Computed values

With DFT-r2SCAN, we obtain for AlNb2Ti3 in P-3m1, no. 164 a heat of formation of -0.14 eV/atom.
With DFT-r2SCAN, we obtain for the TaSn2Pb4AsO13 (010) surface in Pmn21, no. 31 a surface energy of 0.74 J/m2.
With PBEsol, with HSE06's band energies, we obtain for CdAl3As3Se in R3m (carriers: electrons) a percentage of n-type resistivity due to acoustic-phonon scattering, rounded to the nearest 5% of 5 % and a conduction-band density-of-states mass from the HSE06 band structure of 0.25 m₀.
With DFT-r2SCAN, we obtain for Sc3BeB5 in P-62m a heat of formation of -0.72 eV/atom.
Calculations on the ZnSiSb2 (101) surface in I-42d, no. 122 with DFT-r2SCAN (remark: may be polar) yield a surface energy of 0.73 J/m2.
Calculations on Ti2Ge in P-62m with DFT-r2SCAN yield a calculated band gap of 0.00 eV.
With DFT-r2SCAN, we obtain for NdRhSe3 in P21/m an incompressibility of 75 GPa.
With r²SCAN with the gap of HSE06, with independent particles, we obtain for Ta2Ti2PbCa2O12 in P1, no. 1 a film extinction coefficient at 365 nm of 0.00 and a film n at 365 nm of 2.50.
Calculations on CuPt-ordered InAlP2 in R3m with DFT-r2SCAN yield a shear modulus G of 42 GPa and a tensile modulus of 106 GPa.
With Boltzmann equation in PET-MAD, on a structure that the potential relaxed and DFT didn't, we obtain for Cs3InBiAs in Ima2 (temperature: 300) a relative coherence contribution to the lattice thermal conductivity at 300 K (BTE, machine-learned potential) of 37.37 %, a four-phonon scattering fraction for heat-carrying phonons at 300 K (BTE, MLIP) of 17.5 %, a κ-weighted median phonon MFP (MLIP, BTE, 300 K) of 2.7 nm, a κL along a at 300 K (MLIP, BTE) of 0.31 W m-1 K-1, a lattice thermal conductivity κb at 300 K from BTE calculations with an ML potential of 0.13 W m-1 K-1 and a κph ∥ c (300 K, BTE, ML potential) of 0.15 W m-1 K-1.
Calculations on Al2GeO5 in I41/amd, no. 141 with DFT-HSE06 yield a net magnetic moment μ of 0.00 Bohr magnetons per atom.
Calculations on Ga2SrSi2As2 in R-3m, no. 166 with DFT-HSE06 yield a calculated band gap of 0.68 eV.
Calculations on ordered AgSe0.5S0.5 in R-3m, no. 166 with r²SCAN+rVV10 yield a heat of formation of -0.05 eV/atom.
With r²SCANh, we obtain for Bi3Al13SrSb10Te in P3m1, no. 156 a cell volume per atom of 30.4 Å³/atom.
Calculations on the CuHf (001) surface in P4/nmm, no. 129 with DFT-r2SCAN yield a surface energy of 1.81 J/m2.
With r²SCAN+U, we obtain for CaMo2O4 in Pnma a net magnetic moment μ of 0.00 Bohr magnetons per atom.
Calculations on Ca5Mg12Al12 in I-43m with DFT-r2SCAN yield a D_calc of 2.19 g/cm3, a formation energy with respect to competing phases of 36 meV atom⁻¹, a cohesive energy (E_coh) of 2.71 eV/atom and a density of states at the Fermi level of 0.34 per eV per atom.
With r²SCAN, Reuss's bound at 300 K, we obtain for ordered Hf1.5Zr0.5NbAl in Pm, no. 6 a Reuss bulk modulus KR at 300 K (r2SCAN) of 120.6 GPa.
Calculations on Au5Cu9 in R-3m, no. 166 with DFT-r2SCAN yield a net magnetic moment μ of 0.00 Bohr magnetons per atom.
Calculations on (SF3)(BF4) (trifluorosulfonium tetrafluoroborate) in F23, no. 196 with DFT-HSE06 yield a calculated direct band gap of 6.88 eV.
Calculations on Li4Ag2BiSb in P-4m2 with r²SCAN+rVV10 yield a net magnetic moment μ of 0.00 Bohr magnetons per atom.
Calculations on WInO4 in C2/m, no. 12 with r²SCAN with independent particles and G0W0's gap, at long wavelengths yield a long-wavelength birefringence in the independent-particle approximation of 0.490 and an index of refraction n(λ → ∞) at the independent-particle level of 2.34.
With vdW-DF-cx, we obtain for LuSe2 in P4/nmm a D_calc of 8.60 g/cm3, a formation energy with respect to competing phases of 17 meV atom⁻¹ and a density of states at the Fermi level of 0.14 per eV per atom.
With DFT-r2SCAN, we obtain for Mo3O7F2 in Ama2, no. 40 an incompressibility of 185 GPa.
With r²SCAN+rVV10, we obtain for the Be2B3C2N7 (041) surface in Cm, no. 8 a surface energy of 1.14 J/m2.
With DFT-r2SCAN, we obtain for Cs4Hf3O9 in P-1, no. 2 a cell volume per atom of 20.6 Å³/atom.
Calculations on Hg4AuPd3Sc4 in P4mm, no. 99 with DFT-r2SCAN yield a shear modulus G of 43 GPa and a tensile modulus of 113 GPa.
With DFT-r2SCAN, we obtain for Pb3Ag10S2F4 in I4/mmm, no. 139 a heat of formation of -0.88 eV/atom.
With DFT-r2SCAN, we obtain for InScS2 in R-3m, no. 166 a D_calc of 4.10 g/cm3, a formation energy with respect to competing phases of 49 meV atom⁻¹ and a cohesive energy (E_coh) of 4.58 eV/atom.
Calculations on Ru9Pd7As48 in R-3 with DFT-r2SCAN yield a heat of formation of -0.33 eV/atom.
With r²SCAN+rVV10, we obtain for ordered LiTa0.5Nb0.5IrGa in R3m, no. 160 a cell volume per atom of 14.2 Å³/atom.
With phonons alone in r²SCAN, at 300 K, we obtain for NbCuGaAl in Pmmm (spin-orbit: if heavy) a phonon-limited electrical resistivity at 300 K of 7.95 μΩ cm and an electron mean free path λ at 300 K (r2SCAN, with any SOC correction) of 24.0 nm.